DFT results

amorphous SiBCN (hydrogen content 8 at.%, cell composition Si28B24N54C8H10), reaction Si-C + CH3OH → Si-OCH3 + H-C of one molecule with one Si-C bond, pre-reactive complex, single site picked for low TS energy, d(Si–C) = 1.93 Å, attacked Si coordination 3 N + 1 C, leaving C coordination 2 B + 2 Si, angles to the bond at C = 95°, 112°, 129°; r2SCAN+rVV10 (remark: the glass is a bond-switching model); Si(attacked)–C(leaving) distance 1.98 angstrom; r(Si_attacked–O_molecule) 1.90 angstrom; internuclear distance r from the transferred H to the O of the attacking molecule 1.02 angstrom; distance of the transferred hydrogen atom from the leaving carbon atom 2.89 angstrom
organosilicate glass (SiCOH) with 25% of the bridging O atoms replaced by CH2 (Si32C16O48H32 supercell), reaction Si-C + CH3OH → Si-OCH3 + H-C of one molecule with one Si-C bond, pre-reactive complex, single site picked for low TS energy, d(Si–C) = 1.86 Å, attacked Si coordination 3 O + 1 C, leaving C coordination 2 H + 2 Si, angles to the bond at C = 108°, 111°, 114°; r2SCAN+rVV10 (remark: the glass is a bond-switching model); Si(attacked)–C(leaving) distance 1.85 angstrom; r(Si_attacked–O_molecule) 3.52 angstrom; internuclear distance r from the transferred H to the O of the attacking molecule 0.97 angstrom; distance of the transferred hydrogen atom from the leaving carbon atom 3.91 angstrom
porous methylated silica glass (SiCOH) containing two CH3 groups per three Si (modeled by Si27C18O45H54), reaction Si-CH3 + HBr → Si-Br + CH4 of one molecule with one Si-CH3 bond, reactant state with the molecule at one bond selected as typical: 1.84 Å long, 3 O and 1 C on the attacked Si, 3 H and 1 Si on the outgoing C, whose other bonds lie at 110°, 110° and 112° to it; r2SCAN+rVV10 (remark: the glass is a bond-switching model); Si(attacked)–C(leaving) distance 1.84 angstrom; r(Si_attacked–Br_molecule) 7.46 angstrom; internuclear distance r from the transferred H to the Br of the attacking molecule 1.44 angstrom; distance of the transferred hydrogen atom from the leaving carbon atom 7.00 angstrom